formula, space group, case, theory, remark, result
ordered Sn0.5Ge1.5C, P3m1, -, PET-MAD-S 1.6 (machine-learned potential), without LO-TO splitting, top optical phonon 673 cm⁻¹
pyrite IrO2, -, "titanium atom occupying an iridium lattice site, 1 in 16", HSE06, -, density of states within about 0.4 eV of the Fermi level 0.467 states/eV per atom
MgLa2Al, P4/mmm, "neutral magnesium-on-aluminum antisite, 32-atom cell, from the pure elements", LDA, doubtful: it includes the strain energy of another functional's geometry, defect formation energy 0.25 eV
Ti2NiPd3Si2Ge2, C2, -, MS-PBEl, -, density of states within about 0.4 eV of the Fermi level 0.574 states/eV per atom
MoSi2-type Ti2Pd, I4/mmm, -, LDA, -, density of states within about 0.4 eV of the Fermi level 0.751 states/eV per atom
Ni3GeTe2, P63/mmc, "sheet, 2 layers", rVV10, -, cleavage energy 0.57 J/m²
AuIn2Sn2Sb, R-3m, "(11-20) surface plane, 10.8 Å film", HSE06, -, calculated band gap 0.00 eV
Cd2Zn2SSe3, Amm2, -, r2SCAN, -, calculated widest gap near the Fermi level 1.339 eV; calculated gap between filled and empty levels 1.339 eV